Computed values

| compound | symmetry | case | theory | remark | result | experiment |
|---|---|---|---|---|---|---|
| Na4CuP2 | R-3m | - | LDA | doubtful: it includes the strain energy of another functional's geometry | formation energy -0.27 eV per atom | - |
| tetragonal CdTiN2 | No. 122 | lattice parameters set to ZnTiN2 values | MACE-MPA-0 (machine-learned potential) | - | elastic constant C11 242.6 GPa; elastic constant C12 255.0 GPa; elastic constant C13 252.7 GPa; elastic constant C33 305.9 GPa; elastic constant C44 51.99 GPa | - |
| tetragonal U2Ni2In | No. 127 | - | PBEsol | - | density 12.91 g/cm³; mean distance to the nearest neighbour 2.737 Å; lattice constant a 7.447 Å; lattice constant c 3.284 Å; mean distance from the Ni site to its 9 nearest neighbours 2.783 Å | a = 7.39, c = 3.576 Å (Mo2FeB2 type, powder, X-ray diffraction) |
| TiSnTe4 | Cmc21 | - | HSE06 | - | theoretical band gap 0.57 eV | - |
| monoclinic InB3N2As2 | No. 8 | at a pressure of 3 GPa | PET-MAD-S 1.6 (machine-learned potential) | - | volume 13.4 Å³ per atom | - |
| BaCaZr2O6 | Amm2 | - | SevenNet-l3i5 (machine-learned potential) | - | volume 15.1 Å³ per atom | - |
| hexagonal zirconium monoxide | No. 189 | - | HSE06 | - | density of states within about 0.2 eV of the Fermi level 0.017 states/eV per atom | - |
| tetragonal tungsten trioxide | No. 130 | -1.5% strain applied along the [001] axis | r²SCAN | doubtful: the cell's symmetry or starting geometry may have kept it from a lower structure | electron effective mass 0.27 electron masses | unstrained WO3 (P21/c): electron mass = 0.9 m_e (298 K, approximate value) |
| Fe3CoNi8 | Cmmm | +1.5% biaxial strain in the (001) plane, other dimensions held | HSE06 | - | theoretical band gap 0.00 eV | - |
| trigonal Sn4S4Se3Te | No. 156 | - | r2SCAN+rVV10 | - | density of states within about 0.4 eV of the Fermi level 0.159 states/eV per atom | - |
| monoclinic YSeF (yttrium fluoroselenide) | No. 12 | - | SCAN+rVV10 | - | electron effective mass 0.70 electron masses | - |
| CoAgSb6 | R-3 | - | r²SCAN | - | density of states within about 0.2 eV of the Fermi level 0.585 states/eV per atom | - |
| Sc3AlO | Pm-3m | - | r2SCAN-L | - | density of states within about 0.2 eV of the Fermi level 0.685 states/eV per atom | - |
| tetragonal Sc3AuIn2 | No. 123 | - | LDA | - | theoretical band gap 0.00 eV | - |
| C10H10Br4N2Pt | C2/m | - | rVV10 | - | volume 12.7 Å³ per atom | - |
| rhombohedral Y4As3 | No. 166 | at a pressure of 4 GPa | MS-PBEl | - | density of states within about 0.2 eV of the Fermi level 0.366 states/eV per atom | - |
| cubic Tl2SnCl6 (thallium hexachlorostannate) | No. 225 | - | PBEsol | - | theoretical smallest direct gap 2.297 eV | - |
| triclinic InGaAl10N10As2 | No. 1 | +2% strain applied along the [100] axis | r²SCAN | - | longest distance from In to its first shell of neighbours 2.233 Å; mean transverse strain -0.533 % | - |
| Mo2Pt2S5Te3 | P3m1 | - | HSE06+D3(BJ) | - | theoretical band gap 0.00 eV | - |
| monoclinic ordered Sn0.5Ge0.125Si0.375 | No. 8 | (001) biaxial strain, ε = +0.8% | SevenNet-0 (machine-learned potential) | - | energy relative to the unstrained cell 0.619 meV/atom; mean in-plane stress, positive in tension 0.443 GPa | - |
| orthorhombic Pt3Cu2Zn3 | No. 71 | - | PBEsol | - | volume 13.4 Å³ per atom | - |
| La2Zn2Cu | C2/m | - | HSE06 | - | density of states within about 0.2 eV of the Fermi level 0.595 states/eV per atom | - |
| TaMoS2Se2 | - | sheet, +4% uniaxial strain along a shortest lattice vector, other dimensions held | LDA | doubtful | work function 6.12 eV | - |
| monoclinic C10H10F6ClN2P | No. 12 | - | LDA | - | theoretical band gap 4.33 eV | - |
| tetragonal Ag2InAsS4 | No. 82 | - | SevenNet-0+D3(BJ) (machine-learned potential) | - | formation energy -0.25 eV per atom | - |
| hexagonal Ba5Ga5Cd | No. 187 | - | N12 | - | volume 30.7 Å³ per atom | - |
| Sn4HgSe2Te3 | R3m | - | r²SCAN | - | density 6.848 g/cm³; mean distance to the nearest neighbour 3.021 Å; lattice constant a 4.393 Å; lattice constant c 52.93 Å; mean distance from the Hg site to its 6 nearest neighbours 3.048 Å | - |
| Ba2CaRuSe6 | I4/m | -1.2% biaxial strain in the (001) plane | PBEsol | - | density of states within about 0.2 eV of the Fermi level 0.688 states/eV per atom; largest spin moment on one atom 0.000 μB; energy relative to the unstrained cell 3.269 meV/atom; mean in-plane stress, positive in tension -1.774 GPa | - |
| In8Pb2AsP3 | Pm | - | r²SCAN | - | elastic Debye temperature 228.7 K | - |
| tetragonal Mn5Ga2Al | No. 139 | - | rVV10 | not the ground state | elastic constant C13 136.3 GPa; elastic constant C33 175.3 GPa; elastic constant C44 118.1 GPa; largest spin moment on one atom 2.212 μB; magnetocrystalline anisotropy (positive for an easy axis) 0.173 meV/atom; magnetocrystalline anisotropy per volume (positive for an easy axis) 2.161 MJ/m³ | - |
| WReS4 | P-3m1 | - | r2SCAN+rVV10 | doubtful: it includes the strain energy of another functional's geometry | formation energy -0.68 eV per atom | - |
| cubic TiTaFeRh | No. 216 | - | r²SCAN | - | elastic Debye temperature 334.1 K | - |